- monoclinic ZrO2 [P2_1/c, #14], Cu on the Zr site (Cu_Zr), net spin moment: 1 μB for charge 0, 0 μB for charge -1: DD-r2SCAN (remark: the spin is unsure; a lower electronic state was found; the host also self-traps holes; from an extrapolated curve; such barriers missed their lab check, and real ones can be far lower) classical barrier to hole trapping by the defect in charge state -1, from configuration-coordinate curves 0.01 eV
- ordered Hf0.5Zr0.5O2 [Pc, #7], H–F defect pair (H_i–F_O), at an O site coordinated by 1 Hf and 2 Zr (mean distance 2.11 Å), magnetic moment 1 μB in charge state -1 and 0 μB in charge state -2: DD-r2SCAN (remark: one charge is never the lowest (negative U); one vibration describes it poorly; such barriers missed their lab check, and real ones can be far lower) ΔE_b for electron capture, q = -1 (classical, from potential energy curves along the configuration coordinate) 0.46 eV
- monoclinic HfO2 [P21/c], interstitial W, net spin 1 μB at charge -3 and 0 μB at charge -4: HSE06 (remark: one charge is never the lowest (negative U); such barriers missed their lab check, and real ones can be far lower) ΔE_b for electron capture, q = -3 (classical, from potential energy curves along the configuration coordinate) 0.17 eV, electron capture barrier from Marcus theory (initial charge state -3) 0.10 eV
- α-Al2O3, vacancy–N defect pair (V_O–N_O), total spin moment of 0 μB in the +3 charge state and 1 μB in the +2 charge state, with a metastable structure in the +2 charge state: HSE06 (remark: it has rearranged away from the named sites; a lower electronic state was found; one vibration describes it poorly; such barriers missed their lab check, and real ones can be far lower) classical barrier to hole trapping by the defect in charge state +2, from configuration-coordinate curves 0.79 eV, Marcus hole-capture barrier, q = +2 0.39 eV
- α-quartz SiO2 [P3221], Al on Si's site next to Sn on Si's site, net spin 2 μB at charge +1 and 1 μB at charge 0, in a metastable form at charge 0: DD-r2SCAN (remark: from an extrapolated curve; such barriers missed their lab check, and real ones can be far lower) classical barrier to hole trapping by the defect in charge state 0, from configuration-coordinate curves 0.04 eV
- anatase TiO2 [I41/amd], Fe on Ti's site, net spin 4 μB at charge 0 and 5 μB at charge -1: HISS (remark: such barriers missed their lab check, and real ones can be far lower) ΔE_b for electron capture, q = 0 (classical, from potential energy curves along the configuration coordinate) 0.67 eV, electron capture barrier from Marcus theory (initial charge state 0) 0.79 eV
- 3C-SiC [F-43m], Mn on Si's site, net spin 2 μB at charge +1 and 3 μB at charge 0: r2SCAN (remark: the carrier changes its orbital on the way; from an extrapolated curve; such barriers missed their lab check, and real ones can be far lower) ΔE_b for electron capture, q = +1 (classical, from potential energy curves along the configuration coordinate) 0.05 eV
- beta-Si3N4 [P6_3/m, #176], H–vacancy defect pair (H_i–V_Si), total spin moment of 0 μB in the -1 charge state and 1 μB in the -2 charge state, with a metastable structure in the -2 charge state: DD-r2SCAN (remark: a lower electronic state was found; one charge is never the lowest (negative U); one vibration describes it poorly; such barriers missed their lab check, and real ones can be far lower) classical barrier to hole trapping by the defect in charge state -2, from configuration-coordinate curves 0.09 eV, Marcus hole-capture barrier, q = -2 0.00 eV